First-principles data

Task: estimate the rVV10 result for Ge2VSbSe5 (P3m1).
Answer: density of states at the Fermi level 0.337 states/eV per atom, spin polarisation near the Fermi level 99.77 % and largest spin moment on one atom 1.917 μB

Q: What does DFT-PBE give for PbVCO (P3m1) (+0.75% shear, axes [1-100] and [0001])?
A: The density of states at the Fermi level is 0.219 states/eV per atom, the mean Fermi velocity is 4.873 10⁵ m/s, the energy relative to the unstrained cell is 0.011 meV/atom and the shear stress is 0.044 GPa.